DFT results

Q: What does r2SCAN give for AuNiCa2 [P-1]?
A: The net moment is 0.00 μB per atom.

Q: What does r2SCAN give for anti-CdI2-type tantalum hemicarbide?
A: The net moment is 0.00 μB per atom.

Task: estimate the r²SCAN+rVV10 result for thoreaulite (Ta2SnO6).
Answer: net moment 0.00 μB per atom

Q: What does r2SCAN give for PaB2C [R-3m]?
A: The net moment is 0.00 μB per atom.

Task: estimate the r2SCAN result for Sn7Li3Te10 [P4/mmm].
Answer: net moment 0.00 μB per atom

Q: What does r2SCAN give for RbMg6BF16 [P-1]?
A: The net moment is 0.00 μB per atom.

Task: estimate the r2SCAN result for Ge2SiN4 [Imma].
Answer: net moment 0.00 μB per atom

Task: estimate the r²SCAN+rVV10 result for Ta8Mn3S16 [Pmna] (remark: the magnetic order is undecided).
Answer: net moment 0.50 μB per atom

Task: estimate the r2SCAN result for FeB3 [P63/mmc].
Answer: net moment 0.52 μB per atom

Task: estimate the r2SCAN result for marcasite-type ruthenium diarsenide.
Answer: net moment 0.00 μB per atom

Task: estimate the r²SCAN+rVV10 result for ordered InSb0.25As0.75 [P-43m].
Answer: net moment 0.00 μB per atom

Q: What does r2SCAN give for Al15Mg6Li11As4Se8S20 [P-42m]?
A: The net moment is 0.00 μB per atom.

Q: What does r2SCAN give for KCuZrS3 [Cmcm]?
A: The net moment is 0.00 μB per atom.

Q: What does r2SCAN give for Ti3C2As [P-3m1]?
A: The net moment is 0.00 μB per atom.

Task: estimate the r2SCAN result for Ag2Te3O8 [P-1].
Answer: net moment 0.00 μB per atom

Q: What does r2SCAN give for ZrNi4Ag [F-43m] (remark: the magnetic order is undecided)?
A: The net moment is 0.00 μB per atom.